We ran r2SCAN+rVV10 on the reaction Si-Si + H2O → Si-OH + H-Si of one molecule with one Si-Si bond in SiN:H (Si-rich, amorphous, H content 13 at.%, model Si52N56H16) (at one 2.6 Å bond picked for a low transition state, with the attacked Si bonded to 2 N and 2 Si, and the leaving Si to 1 N and 3 Si at angles of 109°, 112° and 126° to the bond, with the molecule beside it, before it reacts) (remark: the glass is a bond-switching model) and found that its net Bader charge of the silicon atom under attack is 1.66 e, its Bader charge of the leaving silicon is 0.94 e, its AIM charge on the oxygen atom from the reactant molecule is -1.28 e and its Bader charge on the transferred H atom is 0.60 e. We ran DFT (r2SCAN) on interstitial H in amorphous In-Zn oxide (In:Zn = 1:3) (mean over samples) (remark: a learned potential made the glass; the activation energy is too high, to judge by measurements) and found that its migration energy for long-range transport measured from the global-minimum site, charge state +1 is 1.36 eV. When the second transition state in the aqueous cleavage of the Si-Si bond of Si(SiH3)F2-SiH3 (a cluster model of silicon) by HO2⁻ (keeping its O-O bond) (3 further explicit waters, etchant at 1 mol/L, associative path; at this point: Si-O forms, Si-Si breaks and H transfer) is calculated with B3LYP-D4/C-PCM, the Si–Si distance to the leaving group is 3.433 angstrom, the imaginary frequency magnitude is 631 1/cm, the bond-forming Si–O distance is 2.668 angstrom and the angle between the forming bond and the leaving-group bond is 59 deg. We ran rev-vdW-DF2 on the surface reaction CCH2CH2CO(ads) + O(ads) → CCHCH2CO(ads) + OH(ads) on Ru(0001) (remark: not checked against measurements) and found that its energy change of the surface reaction, each species adsorbed on its own is 0.67 eV. We ran r2SCAN with half a core hole on an O atom (neighbours Ga at 1.86 Å (which has 5 O), Zn at 1.97 Å (4 O), Zn at 2.14 Å (5 O), In at 2.20 Å (5 O)) in a-InGaZnO4 (melt-quench model no. 6, without defects, 1 eV smearing, energy calibration from the experimental ZnO peak position) (remark: such values missed their lab check; a learned potential made the glass) and found that its O K-edge absorption onset at a cross section of 0.25 Mb is 532.37 eV, its centre of gravity of the oxygen K-edge X-ray absorption spectrum over 528–548 eV is 538.96 eV, its X-ray absorption peak energy E_p (O K edge, 1st of 2 peaks) is 535.2 eV and its hν at the 2nd of 2 O K-edge absorption maxima is 537.5 eV. We ran RPBE//PBE0-D3(BJ) on the gas-phase reaction Mo(CO)6 → Mo(CO)5 + CO (remark: the same calculation in ωB97M-V missed its lab check) and found that its 298 K enthalpy of reaction is 137.4 kJ/mol. When the polar Pca2₁ phase of ZrO2 with 3.12 cat.% Ba and compensating vacancies on 1.56% of O sites (film orientation (111), biaxial strain +1%, one Zr31BaO63 SQS, switching path: uniform, via Pbcm, oxygen through the cation planes) is calculated with r2SCAN+rVV10, the average displacement of the anions with respect to the cations is 0.704 angstrom and the mean effective charge of an anion over its switching displacement is -2.03 e. When C on O's site next to C on O's site in bixbyite In2O3 (Ia-3) (charge +2, C2 symmetry, local vibrational mode: the only one, mainly a stretch of C-C) is calculated with DFT (r2SCAN) (remark: its lab check passed, but had no case like this), the ν_harm is 1871 1/cm and the wavenumber ν̃ in the harmonic approximation with both defect C atoms labelled with C-13 instead of C-12 is 1797 1/cm. When a two-atom system of uncharged Sr and Sb in free space (lowest-energy electronic solution found, interaction potential in units of the bare nucleus–nucleus Coulomb energy) is calculated with scalar-relativistic r2SCAN (remark: not checked against measurements), the V(r)/[Z₁Z₂e²/(4πε₀r)] at a separation of 1.3 Å is 0.00362, the V(r)/[Z₁Z₂e²/(4πε₀r)] at a separation of 1.4 Å is 0.00270, the V(r)/[Z₁Z₂e²/(4πε₀r)] at a separation of 1.5 Å is 0.00200, the V(r)/[Z₁Z₂e²/(4πε₀r)] at a separation of 1.6 Å is 0.00147, the V(r)/[Z₁Z₂e²/(4πε₀r)] at a separation of 1.8 Å is 0.000788 and the V(r)/[Z₁Z₂e²/(4πε₀r)] at a separation of 2 Å is 0.000387. We ran harmonic transition-state theory on r2SCAN+rVV10//rev-vdW-DF2 on the reaction Al(CH3)3* → Al(CH3)2* + CH3* on Al/Ni-terminated NiAl(110) precovered with 7.5 Cl per nm² (0.94 nm² cell) (remark: the same calculation in rev-vdW-DF2 missed its lab check on clean surfaces' barriers; the layer rearranges into a higher form than its reference, and a lower one may exist) and found that its log10 of the site-normalized backward rate constant in s⁻¹ at unit coverages, 300 °C is 0.8. When an Pt(100) substrate with a pseudomorphic Re coating is calculated with rev-vdW-DF2 (remark: the same calculation in r2SCAN+rVV10 missed its lab check on wetting), the ΔE_f (ML 1) per atom vs. unstrained bulk metal, negative for wetting is 0.94 eV, the incremental formation energy per atom of layer 2 vs. unstrained bulk metal is -0.27 eV, the incremental formation energy per atom of layer 3 vs. unstrained bulk metal is 0.04 eV, the surface energy change Δγ at 1 ML, with the film metal referenced to its bulk is 1.93 J m⁻², the energy released per atom on forming the first monolayer from free gas-phase atoms (positive if exothermic) is 7.14 eV and the ΔE_bury per atom (first ML beneath one substrate layer) is -1.52 eV. We ran RPBE//rev-vdW-DF2 on the elementary step Ta(CH3)2(ads) + H(ads) → Ta(CH3)(ads) + CH4(ads) on the Al-terminated (110) surface of Al3Ta (remark: this method puts whole depositions too far uphill) and found that its energy change of the surface reaction, each species adsorbed on its own is -0.20 eV.